First-principles data

## bulk BAs (F-43m) in which O substitutes for 6.25% of the As (N_O = 2.3×10²¹ cm⁻³), neutral dopant superlattice, r2SCAN cell parameters of the undoped host, mm2 (C_2v) symmetry at the dopant, SOC excluded
HSE06 on r2SCAN geometries results
remark: not checked against measurements; the valence band edge is ill-defined
calculated mean energy of the second-lowest majority-spin impurity band in the gap (above the valence band edge): 1.16 eV
calculated bottom of the second-lowest majority-spin impurity band in the gap (above the valence band edge): 0.93 eV
calculated top of the second-lowest majority-spin impurity band in the gap (above the valence band edge): 1.48 eV
filling of the second-lowest majority-spin impurity band in the gap: 0.0 %
share on O of the second-lowest majority-spin impurity band in the gap: 4 %
share on O's neighbors of the second-lowest majority-spin impurity band in the gap: 54 %

## amorphous Ga-Zn oxide (Ga:Zn = 1:2), O atom (neighbours Ga at 1.85 Å (which has 4 O), Ga at 1.92 Å (4 O), Ga at 2.00 Å (4 O); 2.51 Å from the defect) at interstitial H (charge -1; as H on metal; nearest metals Zn at 1.7 Å, Ga at 1.8 Å, Ga at 2.7 Å, Zn at 2.8 Å and Zn at 3.0 Å)
r2SCAN results
remark: such values missed their lab check; a learned potential made the glass; usually not the lowest form at this charge; includes a lasting rearrangement of the glass
quadrupole coupling C_Q of ¹⁷O: 5.57 MHz
field-gradient asymmetry η: 0.20

## rhombohedral BaTiO3 (space group R3m, rhombohedral), Au-for-Ti substitution
r2SCAN with HSE06 band edges results
highest stable charge: 1 e
lowest stable charge: -3 e

## wurtzite GaN (space group P63mc, hexagonal), Sn–Li complex (Sn_Ga–Li_Ga), charge 0, spin 1/2, about C1 symmetry, nucleus: Sn with 4 N at 2.00 to 2.08 Å, part of the defect, 4.67 Å from the atom with the most spin
r2SCAN on HSE06 geometries results
net spin on the atom (in its Voronoi cell): 0.000 electrons